DFT results

Sc2(CN2)3 [R-3c] was studied in DFT (r2SCAN), where its Sc-projected mean phonon frequency equals 260 1/cm, its C-projected mean phonon frequency equals 868 1/cm and its N-projected mean phonon frequency equals 589 1/cm.
Ba4Ir3NbO12 [R-3m, rhombohedral] was studied in DFT (r2SCAN), where its Ba-projected mean phonon frequency equals 98 1/cm, its Ir-projected mean phonon frequency equals 194 1/cm, its Nb-projected mean phonon frequency equals 253 1/cm and its O-projected mean phonon frequency equals 419 1/cm.
CePdBi [F-43m] was studied in r²SCAN+rVV10, where its Ce-projected mean phonon frequency equals 115 1/cm, its Pd-projected mean phonon frequency equals 96 1/cm and its Bi-projected mean phonon frequency equals 88 1/cm.
Ta2Ir2GaSb [I-42d, tetragonal] was studied in DFT (r2SCAN), where its Ta-projected mean phonon frequency equals 150 1/cm, its Ir-projected mean phonon frequency equals 149 1/cm, its Ga-projected mean phonon frequency equals 177 1/cm and its Sb-projected mean phonon frequency equals 174 1/cm.
Within DFT (r2SCAN), SrZnAsO [P-3m1, trigonal] is found to have a Sr-projected mean phonon frequency of 146 1/cm, a Zn-projected mean phonon frequency of 155 1/cm, an As-projected mean phonon frequency of 169 1/cm and an O-projected mean phonon frequency of 339 1/cm.
Within DFT (r2SCAN), K2B2S7 [C2/c, monoclinic] is found to have a K-projected mean phonon frequency of 99 1/cm, a B-projected mean phonon frequency of 623 1/cm and a S-projected mean phonon frequency of 268 1/cm.
Within DFT (r2SCAN), Fe2Al9 [P21/c] is found to have a Fe-projected mean phonon frequency of 246 1/cm and an Al-projected mean phonon frequency of 247 1/cm.
Within DFT (r2SCAN), Cu2ZrIn [Fm-3m, cubic] is found to have a Cu-projected mean phonon frequency of 130 1/cm, a Zr-projected mean phonon frequency of 160 1/cm and an In-projected mean phonon frequency of 130 1/cm.
Ba3Ti2O7 [Fmm2, orthorhombic] was studied in DFT (r2SCAN), where its Ba-projected mean phonon frequency equals 114 1/cm, its Ti-projected mean phonon frequency equals 303 1/cm and its O-projected mean phonon frequency equals 372 1/cm.
K2PdCl4 [P4/mmm] was studied in r²SCAN+rVV10, where its K-projected mean phonon frequency equals 114 1/cm, its Pd-projected mean phonon frequency equals 151 1/cm and its Cl-projected mean phonon frequency equals 174 1/cm.
BaAuAs [P63/mmc, hexagonal] was studied in r²SCAN+rVV10, where its average phonon frequency ⟨ω⟩ equals 99 1/cm, its Debye temperature from the mean phonon frequency equals 189 K, its widest phononic band gap equals 0 1/cm, its zero-point vibrational energy equals 18.3 meV per atom and its specific heat cv at 298 K equals 0.179 J g⁻¹ K⁻¹.
Y3Rh3Ga8 [Immm, orthorhombic] was studied in DFT (r2SCAN), where its Y-projected mean phonon frequency equals 130 1/cm, its Rh-projected mean phonon frequency equals 146 1/cm and its Ga-projected mean phonon frequency equals 158 1/cm.